DFT results

crystal; system; method; calculated E_gap [eV]; experiment
cubic niobium(III) nitride; at 12 GPa; DFT (r2SCAN); 0.00; NbN (δ, cubic, Fm-3m) at ambient pressure: band gap 0 eV (a metal, no gap)